{"compound": "O as an interstitial at the interface of C49-TiSi2(010) on Si(001)", "system": "1.69×10¹⁴ per cm²", "method": "DFT (r2SCAN)", "remark": "another sort of site lies lower; an idealized interface; this method failed its lab check", "change in the conduction-band Schottky barrier with dopant segregation (doped − undoped) [eV]": 0.16}
{"compound": "Te in place of Si at the interface of C54-TiSi2(010) on Si(001)", "system": "1.35×10¹⁴ per cm²", "method": "DFT (r2SCAN)", "remark": "a nearly equal site gives another shift; an idealized interface; this method failed its lab check", "change in the conduction-band Schottky barrier with dopant segregation (doped − undoped) [eV]": -0.02}
{"compound": "Sb in place of Si at the interface of NiSi(212) on Si(001)", "system": "1.69×10¹⁴ per cm²", "method": "hybrid DFT (HSE06)", "remark": "a lone dopant may differ; an idealized interface; the same calculation in r2SCAN failed its lab check", "change in the conduction-band Schottky barrier with dopant segregation (doped − undoped) [eV]": -0.21}
{"compound": "Mg in place of Ga at the interface of Pd(001) on GaN(0001)", "system": "1.42×10¹⁴ per cm²", "method": "hybrid DFT (HSE06)", "remark": "a coarse k-mesh; a lone dopant may differ; an idealized interface; the same calculation in r2SCAN failed its lab check on Si and Ge", "change in the conduction-band Schottky barrier with dopant segregation (doped − undoped) [eV]": 0.17}
{"compound": "Pd_Co at the 7-fold CoSi2(001)/Si(001) interface", "system": "1.69×10¹⁴/cm²", "method": "hybrid DFT (HSE06)", "remark": "an idealized interface; the same calculation in r2SCAN failed its lab check", "change in the conduction-band Schottky barrier with dopant segregation (doped − undoped) [eV]": -0.06}
{"compound": "substitutional Al on the Si site at the Mo(110)/4H-SiC(0001) interface", "system": "1.22×10¹⁴/cm²", "method": "DFT (r2SCAN)", "remark": "a lone dopant may differ; an idealized interface; this method failed its lab check on Si and Ge", "change in the conduction-band Schottky barrier with dopant segregation (doped − undoped) [eV]": 0.45}
{"compound": "B impurity on a mixed (Ge,Si) site at the interface between NiSi0.5Ge0.5(010) and Si0.5Ge0.5(001)", "system": "0.81×10¹⁴/cm²", "method": "DFT (r2SCAN)", "remark": "the Fermi level reaches a band edge; an idealized interface; this method failed its lab check", "change in the conduction-band Schottky barrier with dopant segregation (doped − undoped) [eV]": 0.03}
{"compound": "Al_Si at the Ti3SiC2(0001)/4H-SiC(0001) interface", "system": "0.76×10¹⁴/cm²", "method": "DFT (r2SCAN)", "remark": "an idealized interface; this method failed its lab check on Si and Ge", "change in the conduction-band Schottky barrier with dopant segregation (doped − undoped) [eV]": 0.32}
{"compound": "interstitial H at the NiSi0.5Ge0.5(10-1)/Si0.5Ge0.5(111) interface", "system": "1.88×10¹⁴/cm²", "method": "DFT (r2SCAN)", "remark": "the Fermi level reaches a band edge; an idealized interface; this method failed its lab check", "change in the conduction-band Schottky barrier with dopant segregation (doped − undoped) [eV]": 0.21}
{"compound": "C49-TiSi2(021)/Si(110):Sn_Si, interface site", "system": "1.19×10¹⁴/cm²", "method": "DFT (r2SCAN)", "remark": "an idealized interface; this method failed its lab check", "change in the conduction-band Schottky barrier with dopant segregation (doped − undoped) [eV]": -0.03}
{"compound": "gallium replacing silicon at the interface between TiSi(111) and Si(001)", "system": "1.12×10¹⁴/cm²", "method": "DFT (r2SCAN)", "remark": "an idealized interface; this method failed its lab check", "change in the conduction-band Schottky barrier with dopant segregation (doped − undoped) [eV]": 0.03}
{"compound": "Be_In at the Au(001)/InP(001) interface", "system": "0.72×10¹⁴/cm²", "method": "DFT (r2SCAN)", "remark": "an idealized interface; this method failed its lab check on Si and Ge", "change in the conduction-band Schottky barrier with dopant segregation (doped − undoped) [eV]": 0.26}
{"compound": "indium replacing silicon at the interface between ZrSi(001) and Si(111)", "system": "1.95×10¹⁴/cm²", "method": "DFT (r2SCAN)", "remark": "an idealized interface; this method failed its lab check", "change in the conduction-band Schottky barrier with dopant segregation (doped − undoped) [eV]": 0.33}
{"compound": "Ga impurity on a mixed (Ge,Si) site at the interface between NiSi0.5Ge0.5(010) and Si0.5Ge0.5(001)", "system": "1.62×10¹⁴/cm²", "method": "DFT (r2SCAN)", "remark": "the Fermi level reaches a band edge; an idealized interface; this method failed its lab check", "change in the conduction-band Schottky barrier with dopant segregation (doped − undoped) [eV]": 0.02}
{"compound": "P in place of Ge or Si at the interface of Ti5Si3(0001) on Si0.5Ge0.5(111)", "system": "1.88×10¹⁴ per cm²", "method": "DFT (r2SCAN)", "remark": "another sort of site lies lower; an idealized interface; this method failed its lab check", "change in the conduction-band Schottky barrier with dopant segregation (doped − undoped) [eV]": -0.03}
{"compound": "Sn_Ga at the Au(001)/GaAs(001) interface", "system": "1.56×10¹⁴/cm²", "method": "hybrid DFT (HSE06)", "remark": "a coarse k-mesh; a lone dopant may differ; an idealized interface; the same calculation in r2SCAN failed its lab check on Si and Ge", "change in the conduction-band Schottky barrier with dopant segregation (doped − undoped) [eV]": -0.16}